Compound	Space group	Method	Result
Hf2VN3	Immm, #71	DFT (r2SCAN)	K0 260 GPa
AsCl5	R3m, #160	r2SCAN+D3	magnetic moment per atom 0.0 μ_B/atom
Fe2UO6	P-31m, #162	r2SCAN+U	V/N 12 Å^3/atom
Co5Se6	R-3, #148	DFT (r2SCAN)	E_f -0.3 eV/atom
Mn2SeS	P4/nmm, #129	DFT (r2SCAN)	mass density 4.01 g/cc; energy above the convex hull of competing phases 66 meV per atom; energy of cohesion 3.95 eV/atom
BeP2O4F4	I4122	r2SCAN+rVV10	static dielectric constant ε0 2
NaBaTa2O6	Fm-3m, #225	a learned potential, Reuss's bound at 300 K, on a structure that the potential relaxed and DFT didn't	Reuss bulk modulus at 300 K from a machine-learning interatomic potential 202.8 GPa
RbCr2OSe2	P4/mmm	r2SCAN+rVV10	V/N 20 Å^3/atom